Q: What does HSE06 (partly with r²SCAN force constants) + T-matrix and Boltzmann transport give for a Fe substitutional on In in c-In2O3 (S6-symmetric In site, neutral, 5 unpaired electrons, 1e20 defects/cm³, 300 K, relaxation-time approximation) (remark: the same calculation in r2SCAN missed its lab check; leaves out scattering by the defect's spin or reorientation)?
A: The phonon frequency at 50% thermal conductivity accumulation is 1.6 THz and the MFP at the 50% point of the phonon thermal conductivity accumulation function is 120 nm.

Task: estimate the r²SCAN + T-matrix and Boltzmann transport result for Ge on C's site in 3C-SiC [F-43m] (neutral, 1e20 defects/cm³, 300 K, relaxation-time approximation) (remark: this method missed its lab check; may not be converged in the phonon mesh).
Answer: phonon frequency at 50% thermal conductivity accumulation 2.1 THz and MFP at the 50% point of the phonon thermal conductivity accumulation function 2400 nm

Task: estimate the PBEsol (partly with r²SCAN force constants) + T-matrix and Boltzmann transport result for Be on Al's site in alpha-Al2O3 [R-3c] (charge -1, Be relaxed off the site, no free-carrier scattering, 1e20 defects/cm³, 300 K, relaxation-time approximation) (remark: the same calculation in r2SCAN missed its lab check on dopants that give free carriers; the defect's scattering is probably a little low).
Answer: phonon frequency at 50% thermal conductivity accumulation 4.3 THz and MFP at the 50% point of the phonon thermal conductivity accumulation function 49 nm

Task: estimate the r²SCAN + T-matrix and Boltzmann transport result for an Al substitutional on Ga in ZB GaAs (BTE-RTA at 300 K, neutral defect density of 1e20 cm^-3) (remark: this method missed its lab check).
Answer: phonon frequency at 50% thermal conductivity accumulation 1.7 THz and MFP at the 50% point of the phonon thermal conductivity accumulation function 220 nm

Task: estimate the PBEsol (partly with r²SCAN force constants) + T-matrix and Boltzmann transport result for Fe at an interstitial site in wurtzite AlN (RTA at 300 K, q = +1, S = 3/2, n_def = 1×10²⁰ cm⁻³, without phonon–carrier scattering) (remark: the same calculation in r2SCAN missed its lab check on dopants that give free carriers; the defect's scattering is probably a little low; leaves out scattering by the defect's spin or reorientation).
Answer: phonon frequency at 50% thermal conductivity accumulation 3.2 THz and MFP at the 50% point of the phonon thermal conductivity accumulation function 320 nm

Q: What does r²SCAN + T-matrix and Boltzmann transport give for a Pt substitutional on In in rhombohedral ZnInGaO4 [R3m] (modeled as ordered, q = +1 defects at 1E20/cm³, 300 K, single-mode relaxation-time approximation, no phonon scattering by electrons or holes) (remark: this method missed its lab check on dopants that give free carriers; the defect's scattering is probably a little low; the real, disordered material conducts heat much less well)?
A: The phonon frequency at 50% thermal conductivity accumulation is 1.7 THz and the MFP at the 50% point of the phonon thermal conductivity accumulation function is 220 nm.

Task: estimate the HSE06 (partly with r²SCAN force constants) + T-matrix and Boltzmann transport result for Mg at an interstitial site in zinc-blende InP (q = +2, defect density 1×10²⁰ cm⁻³, RTA at 300 K, without phonon-carrier scattering) (remark: the same calculation in r2SCAN missed its lab check on dopants that give free carriers; the defect's scattering is probably a little low).
Answer: phonon frequency at 50% thermal conductivity accumulation 1.2 THz and MFP at the 50% point of the phonon thermal conductivity accumulation function 750 nm

Q: What does r²SCAN + T-matrix and Boltzmann transport give for Ir on Ga's site in wurtzite GaN [P63mc] (charge +2, no free-carrier scattering, 1e20 defects/cm³, 300 K, relaxation-time approximation) (remark: this method missed its lab check on dopants that give free carriers; the defect's scattering is probably a little low)?
A: The phonon frequency at 50% thermal conductivity accumulation is 1.8 THz and the MFP at the 50% point of the phonon thermal conductivity accumulation function is 590 nm.

Task: estimate the HSE06 (partly with r²SCAN force constants) + T-matrix and Boltzmann transport result for a Ga substitutional on B in cubic BAs (BTE-RTA at 300 K, neutral defect density of 1e20 cm^-3) (remark: the same calculation in r2SCAN missed its lab check).
Answer: phonon frequency at 50% thermal conductivity accumulation 4.3 THz and MFP at the 50% point of the phonon thermal conductivity accumulation function 240 nm

Task: estimate the r²SCAN + T-matrix and Boltzmann transport result for a Te substitutional on As in cubic InAs [F-43m] (q = +1, defect density 1×10²⁰ cm⁻³, RTA at 300 K, without phonon-carrier scattering) (remark: this method missed its lab check on dopants that give free carriers; the defect's scattering is probably a little low; the host's gap nearly or wholly closes in this functional).
Answer: phonon frequency at 50% thermal conductivity accumulation 0.97 THz and MFP at the 50% point of the phonon thermal conductivity accumulation function 360 nm

Q: What does HSE06 (partly with r²SCAN force constants) + T-matrix and Boltzmann transport give for H on O's site in α-Ga2O3 [R-3c] (charge +1, no free-carrier scattering, 1e20 defects/cm³, 300 K, relaxation-time approximation) (remark: the same calculation in r2SCAN missed its lab check on dopants that give free carriers; the defect's scattering is probably a little low)?
A: The phonon frequency at 50% thermal conductivity accumulation is 2.5 THz and the MFP at the 50% point of the phonon thermal conductivity accumulation function is 58 nm.

Task: estimate the PBEsol (partly with r²SCAN force constants) + T-matrix and Boltzmann transport result for interstitial N in zinc-blende GeSi [F-43m] (ordered model, charge -1, no free-carrier scattering, 1e20 defects/cm³, 300 K, relaxation-time approximation) (remark: the same calculation in r2SCAN missed its lab check on dopants that give free carriers; from a small supercell, whose images affect the defect strongly; the real, disordered material conducts heat much less well).
Answer: phonon frequency at 50% thermal conductivity accumulation 1.2 THz and MFP at the 50% point of the phonon thermal conductivity accumulation function 870 nm

Q: What does r²SCAN + T-matrix and Boltzmann transport give for a Ta substitutional on B in cubic BN (q = +2, defect density 1×10²⁰ cm⁻³, RTA at 300 K, without phonon-carrier scattering) (remark: this method missed its lab check on dopants that give free carriers; the defect's scattering is probably a little low)?
A: The phonon frequency at 50% thermal conductivity accumulation is 13 THz and the MFP at the 50% point of the phonon thermal conductivity accumulation function is 65 nm.

Q: What does PBEsol (partly with r²SCAN force constants) + T-matrix and Boltzmann transport give for a S substitutional on P in zinc-blende AlP [F-43m] (q = +1, defect density 1×10²⁰ cm⁻³, RTA at 300 K, without phonon-carrier scattering) (remark: the same calculation in r2SCAN missed its lab check on dopants that give free carriers; the defect's scattering is probably a little low)?
A: The phonon frequency at 50% thermal conductivity accumulation is 2.6 THz and the MFP at the 50% point of the phonon thermal conductivity accumulation function is 310 nm.

Q: What does PBEsol (partly with r²SCAN force constants) + T-matrix and Boltzmann transport give for a C substitutional on N in β-Si3N4 (2c (on the threefold axis) N site, neutral, 1 unpaired electron, 1e20 defects/cm³, 300 K, relaxation-time approximation) (remark: the same calculation in r2SCAN missed its lab check; leaves out scattering by the defect's spin or reorientation; this method makes the pure crystal's conductivity far too high)?
A: The phonon frequency at 50% thermal conductivity accumulation is 4.5 THz and the MFP at the 50% point of the phonon thermal conductivity accumulation function is 220 nm.

Task: estimate the PBEsol (partly with r²SCAN force constants) + T-matrix and Boltzmann transport result for a Sc substitutional on Hf in m-HfO2 (q = -1, defect density 1×10²⁰ cm⁻³, RTA at 300 K, without phonon-carrier scattering) (remark: the same calculation in r2SCAN missed its lab check on dopants that give free carriers; the defect's scattering is probably a little low; the host's anharmonic force constants fit less well than usual).
Answer: phonon frequency at 50% thermal conductivity accumulation 2.2 THz and MFP at the 50% point of the phonon thermal conductivity accumulation function 43 nm

Task: estimate the HSE06 (partly with r²SCAN force constants) + T-matrix and Boltzmann transport result for W on B's site in zinc-blende BP [F-43m] (charge -1, no free-carrier scattering, 1e20 defects/cm³, 300 K, relaxation-time approximation) (remark: the same calculation in r2SCAN missed its lab check on dopants that give free carriers; from a small supercell, whose images affect the defect strongly).
Answer: phonon frequency at 50% thermal conductivity accumulation 6.4 THz and MFP at the 50% point of the phonon thermal conductivity accumulation function 75 nm

Task: estimate the PBEsol (partly with r²SCAN force constants) + T-matrix and Boltzmann transport result for F at a substitutional site in diamond (C) (q = +1, defect density 1×10²⁰ cm⁻³, RTA at 300 K, without phonon-carrier scattering) (remark: the same calculation in r2SCAN missed its lab check on dopants that give free carriers; from a small supercell, whose images affect the defect strongly).
Answer: phonon frequency at 50% thermal conductivity accumulation 5.8 THz and MFP at the 50% point of the phonon thermal conductivity accumulation function 510 nm

Task: estimate the HSE06 (partly with r²SCAN force constants) + T-matrix and Boltzmann transport result for Ti at a substitutional site in diamond cubic Si (BTE-RTA at 300 K, neutral defect density of 1e20 cm^-3) (remark: the same calculation in r2SCAN missed its lab check; from a small supercell, whose images affect the defect strongly).
Answer: phonon frequency at 50% thermal conductivity accumulation 1.5 THz and MFP at the 50% point of the phonon thermal conductivity accumulation function 1500 nm

Task: estimate the HSE06 (partly with r²SCAN force constants) + T-matrix and Boltzmann transport result for As on Sb's site in AlSb [F-43m] (neutral, 1e20 defects/cm³, 300 K, relaxation-time approximation) (remark: the same calculation in r2SCAN missed its lab check).
Answer: phonon frequency at 50% thermal conductivity accumulation 1.4 THz and MFP at the 50% point of the phonon thermal conductivity accumulation function 370 nm